Calculated properties

Compound; Symmetry; System; Theory; Remark; Highest zone-center phonon [cm⁻¹]
Y2NiAg; Amm2; +6.75% shear strain between [001] and [100]; HSE06; without LO-TO splitting; 192
trigonal chromium cadmium aluminum fluoride (CrCdAlF6); #149; -; SevenNet-l3i5 (machine-learned potential); "doubtful: it relaxed to a cell whose proportions differ from the given one's by over 8%; without LO-TO splitting"; 529
Heusler Rh2CuSn; #225; -; PBEsol; without LO-TO splitting; 214
monoclinic PbCdBr2I2; #12; under +1.12% shear between [010] and [001]; HSE06+D3; without LO-TO splitting; 134
triclinic NBrCl; #2; +2.4% equibiaxial strain in (100); r2SCAN+D3(BJ); without LO-TO splitting; 2407
rhombohedral ordered ScSe0.5Te0.5; #166; -; PBEsol; without LO-TO splitting; 257
hexagonal Ni6GeSi2; #189; -; SevenNet-0 (machine-learned potential); without LO-TO splitting; 349
rhombohedral Lu-Ru-Ni compound Lu2RuNi3; #166; -; r2SCAN; without LO-TO splitting; 286